First-principles data

formula, symmetry, system, theory, remark, result
Cu2MgSnS4, I-42m, V on Sn's site, r2SCAN with HSE06 band edges, -, emission width at 300 K (electron capture at charge +1) 0.23 eV
double perovskite Sr2NdTaO6, -, Ti atom occupying a Ta lattice site, r2SCAN with HSE06 band edges, further charges may be stable, emission width at 300 K (electron capture at charge 0) 0.63 eV
α-GaN, -, La atom occupying a Ga lattice site, r2SCAN with HSE06 band edges, -, emission width at 300 K (electron capture at charge +1) 0.42 eV
SrWO4, P4/nbm, interstitial Sr, r2SCAN with HSE06 band edges, further charges may be stable, emission width at 300 K (hole capture at charge +1) 0.68 eV
LaV3O9, P21/m, "Si atom occupying a vanadium lattice site, site 2e at 0.74 0.25 0.35", r2SCAN with HSE06 band edges, -, emission width at 300 K (electron capture at charge 0) 0.72 eV
Li2Ti6O13, C2/m, Er atom occupying a Li lattice site, r2SCAN with HSE06 band edges, further charges may be stable, emission width at 300 K (hole capture at charge +1) 0.61 eV
BaSiN2, Cmce, "Si on N's site, site 8f at 0 0.1 0.42", r2SCAN with HSE06 band edges, further charges may be stable, emission width at 300 K (hole capture at charge -1) 0.45 eV
alpha-Si3N4, P31c, "Mg on Si's site, site 6c at 0.09 0.83 0.29", HSE06, further charges may be stable, emission width at 300 K (electron capture at charge -1) 0.69 eV